crystal & symmetry & method & shear modulus (Hill average) [GPa] & Young's modulus (Hill average) [GPa] & elastic constant C11 [GPa] & elastic constant C12 [GPa] & elastic constant C13 [GPa] & elastic constant C33 [GPa] \\
\hline
hexagonal ordered YAs₀.₅Sb₀.₅ & P6₃/mmc & PET-MAD-S 1.6 (machine-learned potential) & 44.63 & 108.8 & 113.5 & 33.09 & 42.66 & 119.0 \\